Calculations on Mn_Hf point defect in suspended monolayer 1T-HfS2 with rev-vdW-DF2 (remark: one charge is never the lowest in HSE06 (negative U); such values missed their lab check) yield a transition level above valence band (+2/+1) of 0.21 eV, a transition level below conduction band (+2/+1) of 1.01 eV, a transition level relative to the vacuum level (+2/+1) of -6.31 eV, a transition level above valence band (+1/0) of -1.49 eV, a transition level below conduction band (+1/0) of 2.71 eV and a transition level relative to the vacuum level (+1/0) of -8.01 eV.
With HSE06 hybrid DFT, we obtain for F on O's site next to interstitial H in θ-Al2O3 (space group C2/m) (in its lowest form at each charge) (remark: the pair may not be bound; not checked against measurements) a transition level above valence band (+2/0) of 3.65 eV, a pressure coefficient of the transition level's height above the valence band (+2/0) of 4 meV/GPa and a pressure coefficient of the transition level's depth below the conduction band (+2/0) of 42 meV/GPa.
Calculations on (Mn_WV_S) pair in suspended monolayer 2H-WS2 with r2SCAN+rVV10 (remark: such values missed their lab check) yield a transition level above valence band (-1/-2) of 2.64 eV, a transition level below conduction band (-1/-2) of -0.66 eV and a transition level relative to the vacuum level (-1/-2) of -3.32 eV.
With HSE06 hybrid DFT, we obtain for O on B's site beside Cl on N's site in free-standing monolayer h-BN (remark: the same atoms are lower as another defect; such values missed their lab check) a transition level above valence band (+1/0) of 1.38 eV, a transition level relative to the vacuum level (+1/0) of -5.19 eV, a transition level above valence band (0/-1) of 3.30 eV and a transition level relative to the vacuum level (0/-1) of -3.26 eV.